DFT results

Formula, Space group, Functional, Result
Ti2GeC, R3m, MACE-MPA-0 (machine-learned potential), E_f -0.82 eV/atom
Cs3RbAs4H4, #1, HSE06, "highest Γ-point phonon frequency of the simulation cell 2047 1/cm; E_mix (ref. CsAsH and RbAsH, both C2/m) 2.675 meV per atom"
Cu2HgBr3I, #1, HSE06, atomic volume 30.4 Å³ per atom
Zn2Sb2O7, C2/m, r2SCAN, atomic volume 14.2 Å³ per atom